We ran HSE06 on Cs3AcPu2S6 in C2/m, monoclinic and found that its calculated electronic band gap is 2.81 eV.